Computed values

| Crystal | Space group | Functional | V/N [Å³ per atom] |
|---|---|---|---|
| Ge3Ru8SnTi4 | Pm-3m | r²SCAN | 14.2 |